Calculated properties

compound; symmetry; system; theory; calculated band gap Eg [eV]
Al4CoGd2Ge2; I4/mmm, tetragonal; (101) face, 8.0 Å slab; HSE12s; 0.00
Mo2NbV6; C2/m, monoclinic; -; rev-vdW-DF2; 0.00
CaHgO2; P6_3/mmc, hexagonal; (11-20) face, 8.9 Å slab; HSE06; 3.70
PRu2SiSr; I4mm, tetragonal; -; HSEsol; 0.00
CaMgYZn; P4mm, tetragonal; -; HSE12s; 0.00
Co2Si3Ti2Zr; Cmcm, orthorhombic; -; BEEF-vdW; 0.00
RhPt2Al4; R-3m; -; HSE06; 0.00
AsBiSr; Cmcm, orthorhombic; (001) face, 10.8 Å slab; HSE12; 0.00